Q: What does HSE06 ΔSCF on r2SCAN+rVV10 geometries give for a Cl atom (bonded to Al; accepting an H bond from N) of intact adsorbed AlMe2Cl on AlN(0001) with NH3 adsorbed on a quarter of the first-layer Al atoms and NH2 on all the others (coverage = 1.00/nm2) (remark: not checked against measurements; the slab has an unscreened polarization field)?
A: The core-level Cl 2p3/2 binding-energy shift (relative to Cl bonded to Al in gaseous AlMe2Cl) is -2.92 eV.

Q: What does RPBE ΔSCF on r2SCAN+rVV10 geometries give for a Cl atom (bonded to 3 Mo of the surface) of reacted HCl (split into Cl (on Mo) and H (on Mo)) on bare Mo(110) (coverage 0.89 per nm²) (remark: not checked against measurements; other products may be lower)?
A: The Cl 2p3/2 binding energy shift relative to Cl bonded to H in gas-phase HCl (work function of the adsorbate-free surface added) is -3.53 eV.